Computed values

Task: estimate the DFT-r2SCAN result for TiCuSn₄ (space group P4/mcc, tetragonal).
Answer: volume 21.0 Å³/atom

Q: What does DFT-r2SCAN give for NbGe₂ (space group P6₄22, hexagonal)?
A: The lattice constant a is 4.980 Å, the lattice constant c is 6.773 Å, the density is 8.155 g/cm³, the mean distance to the nearest neighbour is 2.669 Å and the shortest distance between two atoms is 2.661 Å.
When it is measured, a = 4.96, c = 6.77 Å (hexagonal) and the density is 8.295 g/cm³ (CrSi2 type, X-ray density).